DFT results

r2SCAN+rVV10 run on KZrCl14 in P1 finished: magnetization = 0.025 T
r²SCAN run on CaFe₅As₃ in P2₁/m finished: magnetization = 0.31 T, spin polarization at the Fermi level = 15 %
r²SCAN run on Rb6PbF12 in R-3 finished: magnetization = 0.055 T, spin polarization at the Fermi level = -100 %
r²SCAN run on CoPt₂ in I4/mmm finished: magnetization = 0.76 T, spin polarization at the Fermi level = -45 %
r²SCAN run on Ti₅Ga₂Ge in I4/mcm finished: magnetization = 0.38 T, spin polarization at the Fermi level = 3 %
r²SCAN run on CoIr in C2/m finished: magnetization = 1.16 T, spin polarization at the Fermi level = -19 %
r²SCAN run on O3-potassium chromium disulfide finished: magnetization = 0.43 T
r2SCAN+U run on BaV₈O₁₆ in P-1 finished: magnetization = 0.40 T